Computed values

free-standing brookite TiO2(111) slab with 2 cation layers, indexed on a 9.2 × 5.4 × 5.1 Å cell, bare; r2SCAN on r2SCAN+rVV10 geometries (remark: not checked against measurements; these methods wrongly put other TiO2 phases below rutile); formation energy from the bulk rutile polymorph (P42/mnm) 542.7 meV per cation; bulk energy difference ΔE (parent crystal minus P42/mnm rutile) -28.7 meV per cation
wurtzite-structure GaN containing 4.17 at.% calcium and 4.17 at.% silicon relative to total cations, stress-free, one quasi-random Ga44Ca2Si2N48 cell, uniform polarization reversal through the layered hexagonal structure; GGA-PBEsol (remark: not checked against measurements); ferroelectric switching barrier 443.9 meV per formula unit; energy offset of the reversed-polarization state from the starting state, without dopant migration 1.8 meV per formula unit; P_s along c (ΔP/2) 132.7 μC cm⁻²
polar o-ZrO2 with 12.5% of the cations replaced by Sn, stress-free, one quasi-random Zr28Sn4O64 cell, single domain, axis 1 the long one and 3 along the polarization as counted from fluorite; HSE (remark: not checked against measurements); piezoelectric charge constant d33 -4.1 pm/V; piezoelectric charge constant d31 -15.8 pm/V; piezoelectric charge constant d32 -1.6 pm/V; piezoelectric charge constant d15 -9.6 pm/V; piezoelectric charge constant d24 5.6 pm/V; film piezoelectric modulus d33,f under substrate clamping, along c -6.20 pm/V
ion-pair production in the gas phase (e + CF3COF → CF3CO⁺ + F⁻ + e), parent molecule: trifluoroacetyl fluoride; r2SCAN-D4//ωB97X-D3(BJ) (remark: not checked against measurements); thermodynamic energy threshold E_thr at 0 K 10.50 eV